{"formula": "ordered Cs0.5Na0.5CuSe", "sg": "No. 164", "xc": "hybrid DFT (HSE06)", "calculated smallest direct band-gap energy Eg,dir [eV]": 1.28}